Calculated properties

formula & space group & system & theory & remark & result \\
\hline
AgCuAl2Te4 & I-42m & Ag vacancy & r2SCAN+rVV10 with HSE06 band edges & - & transition level above valence band (0/-1) 0.07 eV; transition level below conduction band (0/-1) 1.42 eV \\
Ca3AlP3 & Pnma, #62 & (001) surface plane, top layer a half layer of Ca, then Ca & r²SCAN & - & calculated gap at face 0.97 eV \\
orthorhombic perovskite SrZrO3 & Pnma, #62 & La-on-Sr substitution (La_Sr) & r2SCAN with HSE06 band edges & further charges may be stable & unpaired electrons (charge +1) 0.00; unpaired electrons (charge 0) 1 \\
WMoS4 & P-6m2 & Mo and W on each other's sites, charge: 0 & r2SCAN+rVV10 & - & energy to exchange two nearby atoms -0.04 eV \\
TiS2 & P-3m1, #164 & - & r2SCAN+rVV10 & - & exfoliation energy 21.3 meV/Å²; exfoliation energy 72 meV/atom; layer ionisation energy 6.08 eV; layer electron affinity 5.79 eV \\
Si2N2O & Cmc21 & vacancy of Si next to interstitial H & HSE06 & v_Si(-3) may not be converged; v_Si can rearrange into a lower defect & binding energy (positive if they attract) (v_Si(-3) + H_i(+1) → v_Si–H_i(-2)) 4.24 eV \\
monoclinic HfO2 & - & Ba–La complex (Ba_Hf–La_Hf) & HSE06 & - & net spin moment (charge -3) 0 μB \\
Ba2InGaO5 & Imma, #74 & Ga vacancy (V_Ga) & r2SCAN with HSE06 band edges & - & unpaired electrons (charge +1) 2; unpaired electrons (charge 0) 1; unpaired electrons (charge -1) 0.00; unpaired electrons (charge -2) 1; unpaired electrons (charge -3) 0.00 \\
Rb2PbCr2O8 & R-3m & (0001) surface, ending in Rb over 3 O & r²SCAN & - & tensile surface stress averaged over directions 0.3 N/m \\
Y3Mg3AgAu2 & P-62m, #189 & (10-10) surface plane, top layer Au, then Y & r²SCAN & - & work function 3.58 eV \\
Bi6Cr2O15 & Ccc2, #37 & (100) surface plane, top layer a half layer of O, then O and O & r²SCAN & - & outer atoms move out from slab middle (O) 0.04 Å \\
β-GaAlO3 & - & Al vacancy (V_Al), in the growth regime where the defect forms most readily & r2SCAN with HSE06 band edges & - & formation energy with Fermi level in mid gap 4.40 eV \\
C8H12Cu2O8P2 & P2_1/c, #14 & (001) surface plane, top layer H (out of H2P), then H (out of HO), HO, a half layer of C, O (out of HO), HP (out of H2P) and CH, from the bulk band edges & r2SCAN+rVV10 & - & ionization potential 6.70 eV \\
CaSnO3 & Pnma & Li on Ca's site & DD-RSH-CAM & - & transition level above valence band (0/-1) 2.09 eV; transition level below conduction band (0/-1) 3.41 eV \\
BaHf2O5 & C2/m, #12 & (010) surface plane, top layer BaHf2O5, then BaHf2O5 & r²SCAN & - & filled surface states above valence top 0.45 eV; tensile surface stress averaged over directions 1.7 N/m \\
Bi3AsSe3 & P2_1/m, #11 & (10-1) surface plane, top layer a half layer of Bi, then Se, a half layer of As, a half layer of Bi and Bi & r2SCAN+rVV10 & - & tensile surface stress averaged over directions 0.5 N/m \\